Simulation summary

zinc-blende MgSe (F-43m) by HSE06 => calculated E_g 3.6 eV; vs expt.: band gap = 4.05 eV (zinc blende, 300 K)
Ca2Ti3O8 (C2/m) by r2SCAN, averaged at 300 K, over all directions => mean hole effective mass m_h* 2.41 m_0
cubic Y3In2Ga3O12 (yttrium indium gallium oxide) (Ia-3d) by r2SCAN, quasi-harmonic to first order => mean linear thermal expansion coefficient at 300 K from r2SCAN 7.2 ppm/K, r²SCAN mean coefficient of linear thermal expansion (CLTE) between 300 and 1000 K 8.5 ppm/K, thermodynamic Gruneisen parameter γ_th at T = 300 K from the r2SCAN meta-GGA 1.32, isochoric temperature derivative of pressure at 300 K from r2SCAN 3.40 MPa/K
(0 0 1)-oriented monoclinic CuAuGa2Te2Se2 surface (C2) by r2SCAN+rVV10 => E_surf 0.6 J m-2